DFT results

At the PET-OMAD-S (machine-learned potential) level, Ga₂NAs(11-20) surface (P3m1) (7.3 Å thick) shows a γ_surf of 0.12 J/m2.